DFT results

[HSE06+D3] XeF2 (xenon difluoride) (No. 139), -0.75% uniaxial strain along [001]: mean atomic volume = 22.9 A^3/atom
[r2SCAN+SOC] Pt2In (P63/mmc), at 10 GPa: mean atomic volume = 16.1 A^3/atom